Calculated properties

the dissociation of adsorbed MoCl into adsorbed Mo and Cl on Mo(110) was studied in r2SCAN+rVV10//rev-vdW-DF2 (remark: this method puts whole depositions too far uphill), where its reaction energy for separately adsorbed reactants and products equals -0.32 eV.